{"compound": "Ni at the Σ7 symmetric tilt grain boundary with [0001] tilt axis and (21-30) boundary plane in hcp Ru", "system": "most energetically favourable site, 1 impurity atom per 0.61 nm²", "method": "r2SCAN meta-GGA", "shortest Ni-Ru distance from the solute [Å]": 2.35, "Bader charge of the Ni solute [e]": -0.02, "Hirshfeld magnetic moment of the Ni solute [μB]": 0.00, "Voronoi volume of the Ni solute [Å³]": 13.3}